Sc2GeO5 in C2/c, #15, (10-1) surface plane by r2SCAN+rVV10 → ionization energy 7.64 eV
skutterudite Sn3Ir2Se3, (0001) surface plane by r2SCAN → ionization energy 5.44 eV